First-principles data

PBEsol run on Pt in Fm-3m, Mo migration by the vacancy mechanism, path: the lowest for long-range travel, on Pt's site, paired with a vacancy of Pt (remark: an unconfirmed saddle; this method missed its lab check) finished: migration volume (positive if pressure raises the barrier) = 3.4 Å³, slope of the migration barrier with tensile biaxial strain in the (111) plane (minimum over orientations) = -68 meV/%, slope of the migration barrier with tensile biaxial strain in the (111) plane (maximum over orientations) = -28 meV/%, slope of the migration barrier with tensile strain under uniaxial stress along [100] (minimum over orientations) = -111 meV/%, slope of the migration barrier with tensile strain under uniaxial stress along [100] (maximum over orientations) = 40 meV/%
PBEsol run on zinc-blende gallium(III) phosphide, migration of the As(P)–Vac(P) pair, path: the lowest for long-range travel, charge -1 (remark: a rival form or path lies close; not checked against measurements) finished: migration volume (positive if pressure raises the barrier) = 6.7 Å³, slope of the migration barrier with tensile biaxial strain in the (001) plane (minimum over orientations) = -133 meV/%, slope of the migration barrier with tensile biaxial strain in the (001) plane (maximum over orientations) = 118 meV/%, slope of the migration barrier with tensile strain under uniaxial stress along [110] (minimum over orientations) = -107 meV/%, slope of the migration barrier with tensile strain under uniaxial stress along [110] (maximum over orientations) = 105 meV/%
HSE06 run on cubic scandia in Ia-3, H(i) migration, path: the lowest for long-range travel, charge -1 (remark: a rival form or path lies close; not checked against measurements) finished: migration volume (positive if pressure raises the barrier) = 1.4 Å³, slope of the migration barrier with tensile biaxial strain in the (001) plane (minimum over orientations) = -50 meV/%, slope of the migration barrier with tensile biaxial strain in the (001) plane (maximum over orientations) = 37 meV/%, slope of the migration barrier with tensile strain under uniaxial stress along [110] (minimum over orientations) = -65 meV/%, slope of the migration barrier with tensile strain under uniaxial stress along [110] (maximum over orientations) = 40 meV/%
HSE06 run on ZB indium(III) phosphide, Ti(i) migration, path: the lowest for long-range travel, charge +4 (remark: the same calculation in r2SCAN missed its lab check) finished: migration volume (positive if pressure raises the barrier) = 3.8 Å³, slope of the migration barrier with tensile biaxial strain in the (001) plane = -15 meV/%, slope of the migration barrier with tensile strain under uniaxial stress along [110] (minimum over orientations) = -14 meV/%, slope of the migration barrier with tensile strain under uniaxial stress along [110] (maximum over orientations) = -1 meV/%